Computed values

formula	symmetry	method	result
Rb2CeNb2O7	Cmcm	r2SCAN+U	n(Rb 4p) per atom summed over filled states 5.9; centre of gravity of the occupied Rb 4p states with respect to the Fermi energy -13.03 eV; n(Ce 5d) per atom summed over filled states 1.1; centre of gravity of the occupied Ce 5d states with respect to the Fermi energy -6.26 eV; n(Ce 4f) per atom summed over filled states 1.2; centre of gravity of the occupied Ce 4f states with respect to the Fermi energy -1.68 eV
Ti4Mn3Rh	Pmmm	r2SCAN	reflectance (λ = 450 nm) 51 %; reflectance (λ = 550 nm) 51 %; reflectance (λ = 633 nm) 53 %; reflectance (λ = 650 nm) 54 %
V₄Mo₅Cr intermetallic	#123	r2SCAN	shear modulus μ 80.4 GPa; modulus of elasticity in tension 218 GPa; ν 0.35; crystal density 8.64 g/cm^3; bulk modulus under hydrostatic loading 245 GPa; Ranganathan–Ostoja-Starzewski anisotropy index 0.95
cerium thorium oxide (CeTh₄O₁₀)	#166	HSE06	computed direct band gap 3.60 eV; computed band gap including spin-orbit coupling 3.39 eV; computed smallest direct gap including spin–orbit coupling (SOC) 3.45 eV